DFT results

reaction RuO(tmm)* → RuO* + tmm* on Ru(0001), tmm: trimethylenemethane; r2SCAN+rVV10//rev-vdW-DF2 (remark: this method puts whole depositions too far uphill); reaction energy (each species adsorbed separately) 0.16 eV